First-principles data

## rhombohedral Co₂PtSi₄ [R3̄m]
r²SCAN results
reflectance (450 nm): 39 %
reflectance (550 nm): 49 %
reflectance (633 nm): 55 %
reflectance (650 nm): 56 %

## trigonal RbAcAu₂Sb₂ [P3̄m1]
r²SCAN+rVV10 results
reflectance (450 nm): 39 %
reflectance (550 nm): 34 %
reflectance (633 nm): 45 %
reflectance (650 nm): 46 %

## tetragonal Sr₂Ag₄GeSb₃ [P4̄m2]
r²SCAN+rVV10 results
reflectance (450 nm): 39 %
reflectance (550 nm): 36 %
reflectance (633 nm): 45 %
reflectance (650 nm): 47 %

## ScNb2Ga4 [I4/mmm]
r²SCAN results
reflectance (450 nm): 49 %
reflectance (550 nm): 46 %
reflectance (633 nm): 44 %
reflectance (650 nm): 46 %